First-principles data

DFT-r2SCAN run on NaLaRuH6 (F-43m), +6.75% shear strain between [001] and [110] finished: energy relative to the unstrained cell = 5.240 meV/atom, shear stress = 2.295 GPa
DFT-r2SCAN run on CuSn4 (Ccce), +2% axial strain along [010] at fixed cross-section (remark: doubtful) finished: energy relative to the unstrained cell = 3.136 meV/atom